At the HISS level, an O vacancy with added N near the interface of amorphous HfO2 on amorphous In2O3 (5.4 Å into the amorphous HfO2 from interface 1) (remark: one site in one model; a metastable level in HSE06; the defect moves or rebonds away from this site; includes a wider rearrangement of the stack; an unsure charge correction; the same calculation in HSE06 missed its lab check) shows a thermodynamic charge-state transition energy (+4/+3) measured from the valence band top of amorphous In$_2$O$_3$ of 2.48 eV.